First-principles data

formula  symmetry  system  functional  remark  E_VRH [GPa]
AlCr₄Ga  P4/nmm, #129  2/2 superlattice  DFT (r2SCAN)  doubtful: the cells may be in different spin or electronic states, so their differences needn't come from the stated change  288.3